{"formula": "zinc-blende boron antimonide", "xc": "r²SCAN with independent particles and G0W0's gap, at 589 nm", "birefringence Δn at 589 nm for a photon energy below the direct gap": 0.000, "sub-direct-gap refractive index n(589 nm)": 3.40}
{"formula": "orthorhombic gallium monoselenide", "sg": "Pnnm", "xc": "r²SCAN with independent particles and HSE06's gap, at 589 nm", "birefringence Δn at 589 nm for a photon energy below the direct gap": 0.914, "sub-direct-gap refractive index n(589 nm)": 3.64}
{"formula": "monoclinic SnNbO4", "sg": "Cm", "xc": "r²SCAN+rVV10 with independent particles and HSE06's gap, at 589 nm", "birefringence Δn at 589 nm for a photon energy below the direct gap": 0.029, "sub-direct-gap refractive index n(589 nm)": 2.51}
{"formula": "m-lanthanum orthoniobate", "xc": "r²SCAN with independent particles and HSE06's gap, at 589 nm", "birefringence Δn at 589 nm for a photon energy below the direct gap": 0.089, "sub-direct-gap refractive index n(589 nm)": 2.12}
{"formula": "DySBr", "sg": "Pmmn", "xc": "r²SCAN+rVV10 with independent particles and HSE06's gap, at 589 nm", "remark": "4f levels left out", "birefringence Δn at 589 nm for a photon energy below the direct gap": 0.153, "sub-direct-gap refractive index n(589 nm)": 2.21}
{"formula": "LiCa3Mg5P5S", "sg": "P3m1", "xc": "r²SCAN with independent particles and G0W0's gap, at 589 nm", "birefringence Δn at 589 nm for a photon energy below the direct gap": 0.029, "sub-direct-gap refractive index n(589 nm)": 2.58}
{"formula": "triclinic Be4Si11H21", "sg": "P-1", "xc": "r²SCAN with independent particles and HSE06's gap, at 589 nm", "birefringence Δn at 589 nm for a photon energy below the direct gap": 0.529, "sub-direct-gap refractive index n(589 nm)": 2.08}
{"formula": "Ba4HfTi3O12", "sg": "I4mm", "xc": "r²SCAN with independent particles and HSE06's gap, at 589 nm", "birefringence Δn at 589 nm for a photon energy below the direct gap": 0.042, "sub-direct-gap refractive index n(589 nm)": 2.25}
{"formula": "rhombohedral silver indium disulfide", "sg": "R-3m", "xc": "r²SCAN+rVV10 with independent particles and HSE06's gap, at 589 nm", "birefringence Δn at 589 nm for a photon energy below the direct gap": 0.178, "sub-direct-gap refractive index n(589 nm)": 2.67}
{"formula": "NaNbO2", "sg": "P63/mmc", "xc": "r²SCAN with independent particles and HSE06's gap, at 589 nm", "birefringence Δn at 589 nm for a photon energy below the direct gap": 1.365, "sub-direct-gap refractive index n(589 nm)": 3.06}
{"formula": "trigonal Mg2ScAsSe2", "sg": "P3m1", "xc": "r²SCAN with independent particles and G0W0's gap, at 589 nm", "birefringence Δn at 589 nm for a photon energy below the direct gap": 0.270, "sub-direct-gap refractive index n(589 nm)": 3.08}
{"formula": "wolframite-type InVO4", "sg": "P2/c", "xc": "r²SCAN with independent particles and G0W0's gap, at 589 nm", "birefringence Δn at 589 nm for a photon energy below the direct gap": 0.238, "sub-direct-gap refractive index n(589 nm)": 2.53}